Calculated properties

formula, system, method, pre-kick mean O-La bond length to the surface [Å], length of the group's internal O-H bond before the kick [Å], Q_Bader(group) before recoil [e], initial Bader charge of the O recoil atom [e], average net atomic charge (Bader) per La atom bonded to it before the recoil is applied [e]
"rearranged form of hydroxylated hexagonal La2O3(0001), with OH", "recoil ejection of OH from the surface, kick along the outward normal to the group OH as a whole, which has 2 O-La bonds to the surface and whose O lies 0.76 Å below the highest atom, 1.20 nm² cell at 0 K", r2SCAN, 2.46, 0.96, -0.76, -1.34, 2.16